First-principles data

Task: estimate the DFT-HSE06 result for B_i in 4H-silicon carbide (P63mc, #186) (4H polytype, charge 0, spin 1/2, about Cs symmetry, nucleus: B with 1 C at 1.39 Å and 2 Si at 1.87 to 1.90 Å, part of the defect, 1.39 Å from the atom with the most spin) (remark: this charge is never the stable one; in a test radical the isotropic part was over 25% off the all-electron value).
Answer: ¹¹B Fermi contact term A_iso -20.8 MHz and axial part b of the boron-11 hyperfine tensor (where A∥ = a + 2b) 7.15 MHz

Q: What does DD-PBE0 on HSE06 geometries give for the C_N–B_Si complex in β-silicon nitride (P63/m, #176) (charge -1, spin 1/2, on the N site with 3 Si at a mean 1.73 Å, about Cs symmetry, nucleus: B with 3 N at 1.62 Å and 1 C at 1.64 Å, part of the defect, 1.64 Å from the atom with the most spin)?
A: The ¹¹B Fermi contact term A_iso is -24.7 MHz, the axial part b of the boron-11 hyperfine tensor (where A∥ = a + 2b) is 1.45 MHz, the ¹¹B nuclear quadrupole coupling eQV_zz/h is -1.12 MHz and the net unpaired spin inside the atomic Voronoi polyhedron is -0.003 electrons.

Task: estimate the r²SCAN on HSE06 geometries result for C on B's site in h-BN (P63/mmc) (at the measured lattice, charge 0, spin 1/2, about C3v symmetry, nucleus: B with 3 N at 1.44 to 1.45 Å, 2.49 Å from the atom with the most spin, mean of 6 alike) (remark: in a test radical the isotropic part was over 25% off the all-electron value).
Answer: ¹¹B Fermi contact term A_iso 3.63 MHz and axial part b of the boron-11 hyperfine tensor (where A∥ = a + 2b) 1.82 MHz

Task: estimate the DFT-HSE06 result for the Cu_i–B_Si complex in α-quartz silicon dioxide (P3221, #154) (charge -1, spin 1/2, about C2 symmetry, nucleus: B with 4 O at 1.43 to 1.51 Å, part of the defect, 2.65 Å from the atom with the most spin) (remark: this charge is never the stable one; in a test radical the isotropic part was over 25% off the all-electron value).
Answer: ¹¹B Fermi contact term A_iso 0.43 MHz and axial part b of the boron-11 hyperfine tensor (where A∥ = a + 2b) 0.29 MHz

Task: estimate the PBEsol on HSE06 geometries result for the B_Si–Al_Si complex in diamond cubic silicon (Fd-3m, #227) (charge -1, spin 1/2, about C3v symmetry, nucleus: B with 3 Si at 2.04 Å and 1 Al at 2.28 Å, part of the defect and with the most spin) (remark: probably depends on the cell's size).
Answer: ¹¹B Fermi contact term A_iso 9.16 MHz, axial part b of the boron-11 hyperfine tensor (where A∥ = a + 2b) 8.09 MHz, ¹¹B nuclear quadrupole coupling eQV_zz/h 0.44 MHz and net unpaired spin inside the atomic Voronoi polyhedron 0.134 electrons

Q: What does r²SCAN on HSE06 geometries give for the H_i–B_Si complex in sinoite (disilicon dinitride oxide) (charge +1, spin 1/2, about C1 symmetry, nucleus: B with 1 O at 1.43 Å and 3 N at 1.52 to 1.70 Å, part of the defect, 1.64 Å from the atom with the most spin) (remark: in a test radical the isotropic part was over 25% off the all-electron value)?
A: The ¹¹B Fermi contact term A_iso is -16.9 MHz and the axial part b of the boron-11 hyperfine tensor (where A∥ = a + 2b) is 1.45 MHz.

Task: estimate the r²SCAN on HSE06 geometries result for B_Ge in α-quartz germanium oxide (charge +1, spin 1, about C1 symmetry, nucleus: B with 4 O at 1.38 to 1.56 Å, part of the defect, 1.56 Å from the atom with the most spin) (remark: a lower, rearranged state exists; in a test radical the isotropic part was over 25% off the all-electron value).
Answer: ¹¹B Fermi contact term A_iso -19.9 MHz and axial part b of the boron-11 hyperfine tensor (where A∥ = a + 2b) 0.67 MHz

Task: estimate the r²SCAN on HSE06 geometries result for the N_i–B_Ga complex in wurtzite gallium(III) nitride (P63mc, #186) (charge 0, spin 1/2, about Cs symmetry, nucleus: B with 4 N at 1.50 to 1.65 Å, part of the defect, 1.5 Å from the atom with the most spin) (remark: in a test radical the isotropic part was over 25% off the all-electron value).
Answer: ¹¹B Fermi contact term A_iso -21.7 MHz and axial part b of the boron-11 hyperfine tensor (where A∥ = a + 2b) 2.51 MHz

Q: What does DD-PBE0 on HSE06 geometries give for B on Si's site in HfSiO4 (I41/amd) (charge 0, spin 1/2, about Cs symmetry, nucleus: B with 4 O at 1.45 to 1.63 Å, part of the defect, 1.63 Å from the atom with the most spin)?
A: The ¹¹B Fermi contact term A_iso is -13.4 MHz, the axial part b of the boron-11 hyperfine tensor (where A∥ = a + 2b) is 2.93 MHz, the ¹¹B nuclear quadrupole coupling eQV_zz/h is 1.79 MHz and the net unpaired spin inside the atomic Voronoi polyhedron is -0.014 electrons.